First-principles data

1. 4H-silicon carbide (P63mc), Mg-B pair (Mg_Si–B_C), on the quasi-cubic site of C and the quasi-cubic site of Si, net spin 2 μB at charge +1 and 1 μB at charge 0, in a metastable form at charge 0: r²SCAN + one-dimensional multiphonon theory with HSE06 coupling (remark: one charge is never the lowest (negative U); from an extrapolated curve; other routes probably dominate; such values missed their lab check badly, and real capture can be far faster) electron capture cross-section σ_n at 300 K via direct multiphonon emission, defect charge q = +1 before capture 6.7e-16 cm²
2. the aqueous cleavage of the Si-C bond of Si(OH)2F-CH2SiH3 (a cluster model of SiC or SiCO) by F⁻ with NH4⁺, 3 further explicit waters, etchant at 1 mol/L, its parts already together, associative path: ωB97M-V/C-PCM//B3LYP-D4 (remark: this method missed its lab check) maximum Gibbs energy rise from the reactants or any minimum to a later transition state at 25 °C 144.1 kJ mol⁻¹, log10 of the pseudo-first-order Eyring rate constant per bond in s⁻¹ at 25 °C and 1 mol/L preassociated etchant -12.5
3. amorphous In-Ga-Zn-O (In:Ga:Zn = 1:1:2), O atom (bonded to 1 In, 1 Ga and 1 Zn; 3.33 Å from the defect) at an O vacancy holding one H (charge -1; as H on metal; the missing O was bonded to 1 In, 1 Ga and 2 Zn; nearest metals In at 1.7 Å, Zn at 2.1 Å, Zn at 2.2 Å, Ga at 2.6 Å and Ga at 3.5 Å): LAK on r²SCAN geometries (remark: such values missed their lab check; a learned potential made the glass; metals trap two of the electrons, and in HSE06 such forms are almost never as stable as charge +1) ¹⁷O quadrupolar coupling constant C_Q -3.08 MHz
4. amorphous In-Ga-Zn-O (In:Ga:Zn = 1:1:4), O atom (bonded to 1 Ga and 2 Zn at 1.83 to 1.96 Å) (the higher in coupling of 2 such), defect-free, quenched sample 5: r²SCAN (remark: such values missed their lab check; a learned potential made the glass) ¹⁷O quadrupolar coupling constant C_Q 5.15 MHz, η (EFG) 0.41
5. zinc blende gallium(III) arsenide, Li-Si pair (Li_i–Si_As), charge 0, C3v symmetry, local vibrational mode: the 4th highest of 4, shared by the defect's Si and Li: r²SCAN fractional contribution of the defect's lithium atom to the kinetic energy of the mode 0.55, fractional contribution of the defect's silicon atom to the kinetic energy of the mode 0.25, mode KE fraction on one Ga (2.37 Å from defect Si) 0.12, tilt of the defect Li atom's oscillation direction away from ⟨111⟩ 1 degrees
6. AlN (10-10) slab with every top Al bonded to one OH and every top N to one H, plus 8.6 adsorbed HCl per nm², 0.93 nm² cell: r²SCAN+rVV10 (remark: a rebuilt layer, which a real surface needn't reach; the starting surface has a lower form) average Bader atomic charge before the modification, for lifted surface Al bonded to 4 of the added Cl 2.52 e, mean Bader charge after the modification, lifted surface Al bonded to 4 Cl of the added atoms 2.51 e, initial mean length of the Al–N back bonds that survive modification, for surface Al that ends up lifted and bonded to 4 added Cl 1.896 angstrom, mean interatomic distance r(Al–N) in the modified structure for intact back bonds of outward-displaced surface Al coordinated by 4 added Cl 2.000 angstrom
7. amorphous In-Ga oxide (In:Ga = 1:5), O atom (bonded to 1 In and 2 Ga; 2.89 Å from the defect) at interstitial H (charge -1; as a hydroxyl; nearest metals Ga at 2.5 Å, Ga at 2.6 Å, Ga at 2.8 Å, Ga at 3.0 Å and Ga at 3.2 Å): HSE06 on r²SCAN geometries (remark: such values missed their lab check; a learned potential made the glass; metals trap two of the electrons, and in HSE06 such forms are almost never as stable as charge +1; includes a lasting rearrangement of the glass) ¹⁷O quadrupolar coupling constant C_Q -4.93 MHz
8. intermediate of the gas-phase silylation Pt(acac)2 + SiH2Cl2 → Pt(SiHCl2)(acac) + Hacac, singlet, whose only reacting bonds are the old Pt-O and the new Pt-Si; Hacac: acetylacetone (enol), acac: acetylacetonate: r²SCAN-D4//ωB97X-D3(BJ) (remark: not checked against measurements) ΔH_298 with respect to the isolated reactants -78.2 kJ mol⁻¹
9. gaseous CFCl2Br, name: bromodichlorofluoromethane: binary-encounter-Bethe (BEB) theory on G0W0 levels//ωB97X-D3(BJ) (remark: not checked against measurements) electron energy at the ionization cross section maximum 75 eV
10. α-Al2O3 (R-3c), C on O's site next to Ge on Al's site, charge +1, C1 symmetry, local vibrational mode: the only one: HSE06 at r²SCAN's lattice (remark: its lab check passed, but had no case like this; may lie within the host's longitudinal optical band) harmonic vibrational frequency 921 1/cm
11. hydroxylated monoclinic HfO2(-111), with 2.3 terminal OH and 2.3 bridging OH per nm², reaction O-H* + O-SiCl3* → (O)2SiCl2* + HCl (later ligand exchange; following O-H* + SiCl4 → O-SiCl3* + HCl; the grafted Si is bonded to two O of the surface), 1.31 nm² cell: r²SCAN+rVV10 (remark: this method missed its lab check on barriers; other bonds change too; the forward barrier counts from a state in which a bond has already changed; the path ends above the lowest product, and the step's own rise may be far lower; the saddle may be that of another motion) effective barrier with desorption included (largest climb from any state to a later one along the reaction path) 1.64 eV
12. C on Si's site near the interface of SiO2 on 4H-SiC(11-20), 0.9 Å into the 4H-SiC from interface 1: r²SCAN (remark: one site in one model; one charge is only metastable; the same calculation in HSE06 missed its lab check) trap energy E_T − E_V for the +1/0 transition, with E_V of 4H-SiC -0.50 eV, trap energy E_T − E_V for the -1/-2 transition, with E_V of 4H-SiC 3.04 eV
13. diamond cubic silicon (Fd-3m), Te-Te pair (Te_Si–Te_Si), charge 0, atom: Te with 6 Si at 2.58 to 3.30 Å and 1 Te at 3.32 Å, part of the defect: r²SCAN ΔSCF (remark: such values missed their lab check, which had only other elements; one k-point can split like atoms by about 0.3 eV) initial-state contribution to the Te 3d core-level shift relative to substitutional Te on the Si site in charge state +2 -1.97 eV
14. heavily H-doped In2O3 (Ia-3) with 1.04% substitution on the O sublattice (4.8×10²⁰ cm⁻³), periodic array of neutral dopants, at the undoped r2SCAN lattice, no spin-orbit coupling: TASK on r²SCAN geometries (remark: the same calculation in HSE06 missed its lab check) computed E_g(charged) − E_g(neutral) for the undoped host with as many extra electrons in jellium -0.025 eV, blue shift of the absorption edge of the undoped host at the same electron concentration in jellium 0.746 eV, optical effective mass for the same electron doping modelled by a uniform neutralising background instead of dopants 0.344 m0, unscreened plasma energy E_p of the undoped host with an equal conduction-electron density on a uniform positive background 1.38 eV
15. decomposition of adsorbed SiFN(CH3)2 to adsorbed SiN(CH3)2 and adsorbed F on silicon-terminated HfSi(210) (indexed with b < c < a): optB88-vdW//rev-vdW-DF2 (remark: the same calculation in rev-vdW-DF2 missed its lab check) energy barrier for the surface reaction from the adsorbed initial state 0.54 eV
16. wurtzite ZnO (P63mc), Cu on Zn's site next to interstitial Li, charge +1, C1 symmetry: PBEsol at r²SCAN's lattice shortest Li–O bond length at the defect 1.876 angstrom
17. amorphous SiO2 with 4.1 OH per nm², band of the O-H stretch of hydrogen-bonded OH bonded to Si (the lower in wavenumber of 2 such; one mode per cell) at the reacting site after the step O-H* + O-Ru(C5H5)* → (O)2Ru* + CpH (earlier: RuCp2 binds at O-H and loses Cp as CpH), 1.5 nm² cell: r²SCAN+rVV10 (remark: such values missed their lab check in r2SCAN+rVV10; one small patch, and a learned potential made the glass; the product may have lower forms; rough for a hydrogen-bonded group) Morse-estimated fundamental ν_01 3206 1/cm
18. Al4Sb3As (P-43m), Cu on Al's site, an ordered alloy: r²SCAN+rVV10 with HSE06 band edges (remark: this method missed its lab check) highest stable charge state 0.00 e, lower limit of the stable charge states -2 e
19. [Ca(C3H3O4)(H2O)6]+ in water, dodecahedral, singlet, ligand bound by 2 carboxyl O, protonated at carboxyl O; ligand, in any protonation state: malonate: B3LYP-D4/C-PCM with no outer waters shortest Ca–O bond distance to the ligand's carboxyl O 2.470 angstrom, Ca–O(ligand carboxyl) bond length (max.) 2.546 angstrom, r_min(Ca–O_water) 2.414 angstrom, maximum Ca–O(water) bond length 2.492 angstrom
20. InSb (F-43m) with C replacing 6.25% of the In atoms (9.0×10²⁰ cm⁻³), periodic array of neutral dopants, at the undoped r2SCAN+rVV10 lattice, no spin-orbit coupling: HSE06 on r²SCAN geometries (remark: not checked against measurements; unreliable, as the coarse k-mesh may polarize the carriers falsely; its carriers are neither clearly free nor bound) spin splitting at the top of the valence band (E_minority − E_majority) 0.018 eV
21. adsorbate-free Cu (111) facet, C atom (in CO; bonded to O, and to 3 Cu of the surface) of the adsorbed product of the step CCTBA → CO* + C11H10Co2O5* (CCTBA dissociates at its Co-C bond), coverage 1.14 per nm²: PBEsol ΔSCF on r²SCAN+rVV10 geometries (remark: its lab check passed, but had no case like this; the product may have lower forms) C 1s core-level binding energy relative to E_F (calibrated against one experimental peak) 285.76 eV
22. AlAs (aluminum arsenide) (F-43m), in compression along [110], other stresses relaxed: r²SCAN Young's modulus E in the linear elastic regime 118 GPa
23. amorphous Ga2O3, O atom (neighbours Ga at 1.84 Å (which has 4 O), Ga at 1.92 Å (4 O), Ga at 1.95 Å (4 O)), defect-free, quenched sample 7, rearranged to a lower form, 1 eV broadening, energy scale calibrated to ZnO's measured peak: r²SCAN with half a core hole (remark: such values missed their lab check; a learned potential made the glass) O K-edge onset energy (σ = 0.25 Mb) 533.17 eV, center of gravity of the O K-edge absorption from 528 to 548 eV 539.29 eV, location of the 1st of 3 maxima in the O K-edge absorption cross-section 535.3 eV, O K-edge absorption peak energy (2nd of 3 peaks) 542.1 eV, O K-edge photoabsorption peak location (no. 3 of 3) 545.7 eV
24. single Ta atom on freestanding 1H-MoSe2 monolayer with two adjacent Se column vacancies (four Se atoms missing): HSE06+rVV10 on r²SCAN+rVV10 geometries (remark: the same calculation in r2SCAN+rVV10 missed its lab check; at its deepest site the atom has taken the place of one Mo, which it pushed off) E_sheet + E_free atom − E_sheet+atom at the most stable site 7.88 eV, most favourable site energy, adatom on the perfect sheet taken as zero -5.48 eV